Crystal	Symmetry	Theory	Result
Pt9ZnSn2	P4/mmm	DFT-r2SCAN	computed band gap 0.00 eV
Ag3TeSe3Br	R3m	r²SCAN+rVV10 shifted to the HSE06 gap	computed absorption onset relative to the band gap 0.32 eV; direct-transition absorption onset at α = 10 × 10⁴ cm⁻¹ 2.29 eV; direct absorption coefficient at 589 nm 2.6 per μm; theoretical maximum power conversion efficiency of a 0.5 μm thick solar cell from direct absorption 18.7 %
SrCa3Si2	Pmc21	DFT-r2SCAN	ratio of bulk modulus to shear modulus 1.60; longitudinal elastic wave velocity (vl) 5.28 km/s; S-wave velocity VS 3.08 km/s; Debye velocity 3.42 km/s; Debye temp. 331 K; κ_min 0.68 W/m·K
LiTi2I6	P-1	r²SCAN+U+rVV10 shifted to the HSE06 gap	principal refractive index at 589 nm (20° from a) 2.25; index of refraction at 16° to the b-axis for a wavelength of 589 nm 2.37; n (λ = 589 nm, E at 31° to c) 2.46